{"formula": "BaPt3As", "sg": "Cmcm", "xc": "HSE12s", "density of states within about 0.2 eV of the Fermi energy [states/eV per atom]": 0.409}